- orthorhombic TiPd martensite: DFT (LDA) magnetization M 0.00 μ_B/atom